Simulation summary

Formula; Symmetry; Case; Functional; Remark; E_surf [J/m²]; measured
Mo3W4(001); I4/mmm; slab thickness = 11.0 Å; DFT-LDA; doubtful: it includes the strain energy of another functional's geometry; 4.53; -
TiWAl6; C2/m; (010) surface, 3.8 Å film; DFT (PBE); -; 1.86; -
indium (In); Im-3m; (110)-oriented surface, slab thickness = 10.8 Å; PET-OMat-S (machine-learned potential); -; 0.27; In (I4/mmm): mean surface energy 0.63 J/m² (generally measured just below the melting point)
tantalum phosphide (TaP); P-6m2; (11-20)-oriented surface, slab thickness = 6.6 Å; DFT-LDA; doubtful: it includes the strain energy of another functional's geometry; 2.82; -
Fe3Ge(0001); P63/mmc; slab thickness = 4.0 Å; DFT-LDA; -; 2.00; -
MnP-type chromium phosphide(001); -; slab thickness = 11.8 Å; WC; doubtful: it includes the strain energy of another functional's geometry; 2.59; -
Pt2GeSi(010); P21/m; slab thickness = 7.3 Å; SevenNet-0 (machine-learned potential); -; 0.82; -
HZO (HfZrO4); P21; (001)-oriented surface, slab thickness = 15.7 Å; DFT (PBE); doubtful: it includes the strain energy of another functional's geometry; 2.48; -
scandium aluminate (ScAlO3); C2/m; (100)-oriented surface, slab thickness = 18.5 Å; MACE-MPA-0 (machine-learned potential); -; 0.52; -
BiP; R3m; (11-20) surface, 12.2 Å film; PW91; doubtful: it includes the strain energy of another functional's geometry; 0.41; -
Ga3NAs2(11-20); P3m1; slab thickness = 3.7 Å; PET-MAD-S 1.6 (machine-learned potential); -; 0.23; -
Ni3Co2Fe(100); C2/m; slab thickness = 6.0 Å; PET-OMat-S (machine-learned potential); -; 2.06; -
anatase-type SnO2; I41/amd; (110) surface, 7.1 Å film; CHGNet 0.3.0 (machine-learned potential); -; 1.03; -
RhLaGe3(100); I4mm; slab thickness = 6.6 Å; DFT (PBEsol); -; 1.13; -
TiNiGe; Pnma; (010) surface, 5.6 Å film; DFT (PBEsol); doubtful: it includes the strain energy of another functional's geometry; 2.63; -
hexagonal close-packed palladium(10-10); -; slab thickness = 14.4 Å; revPBE; -; 1.17; Pd (fcc, Fm-3m): mean surface energy 2.1 J/m²